Calculated properties

## Ga2SbOCl7 [P2_1/m, #11]
r2SCAN+rVV10 results
formation energy from the elements: -1.39 eV atom⁻¹

## La6Co3In [P2_1/m, #11]
r²SCAN results
formation energy from the elements: -0.05 eV atom⁻¹

## GdMnGe [Pnma, #62]
r²SCAN results
formation energy from the elements: -0.68 eV atom⁻¹

## Sc5Te [Cm, #8]
r²SCAN results
formation energy from the elements: -0.34 eV atom⁻¹

## Ta6Cr7 [R-3m, #166]
r²SCAN results
formation energy from the elements: 0.06 eV atom⁻¹

## SrRhPuO6 [P-31c]
r²SCAN results
formation energy from the elements: -2.25 eV atom⁻¹

## LiYbBi [Pnma]
r2SCAN+rVV10 results
formation energy from the elements: -0.90 eV atom⁻¹

## SrBiSe3 [C2/m, #12]
r2SCAN+rVV10 results
formation energy from the elements: -1.05 eV atom⁻¹

## LaRuAl [Pnma, #62]
r²SCAN results
formation energy from the elements: -0.51 eV atom⁻¹

## Ba4LaTa3O12 [Im-3m, #229]
r²SCAN results
formation energy from the elements: -3.18 eV atom⁻¹

## Cu3AgZn2 [C2/m, #12]
r²SCAN results
formation energy from the elements: -0.03 eV atom⁻¹

## SrYCoO4 [P1, #1]
r2SCAN+U results
formation energy from the elements: -2.72 eV atom⁻¹

## ZrPdAl [Pnma, #62]
r²SCAN results
formation energy from the elements: -0.74 eV atom⁻¹

## Al4SnSe7 [Pc, #7]
r2SCAN+rVV10 results
formation energy from the elements: -0.92 eV atom⁻¹

## Rh2IrGe4 [C2/m]
r²SCAN results
formation energy from the elements: -0.38 eV atom⁻¹

## ScCuAs2 [P4/nmm, #129]
r²SCAN results
formation energy from the elements: -0.79 eV atom⁻¹

## Na2Fe3F8 [C2/m, #12]
r2SCAN+U results
formation energy from the elements: -2.65 eV atom⁻¹

## Pr2(C2O4)3·6H2O [P2_1/c, #14]
r2SCAN+rVV10 results
formation energy from the elements: -1.54 eV atom⁻¹

## Sc8CP3Te4 [R-3m, #166]
r²SCAN results
formation energy from the elements: -1.43 eV atom⁻¹

## RbMoF4 [P2_1/c, #14]
r2SCAN+U results
formation energy from the elements: -2.92 eV atom⁻¹

## C14H13BrN2OS [P-1]
r2SCAN+rVV10 results
formation energy from the elements: -0.10 eV atom⁻¹

## PbP6N12H4 [Fmm2, #42]
r²SCAN results
formation energy from the elements: -0.49 eV atom⁻¹

## PrSbO4 [P2_1/c, #14]
r²SCAN results
formation energy from the elements: -2.52 eV atom⁻¹

## C14H12Ag2N8S2 [Aea2, #41]
r2SCAN+rVV10 results
formation energy from the elements: 0.10 eV atom⁻¹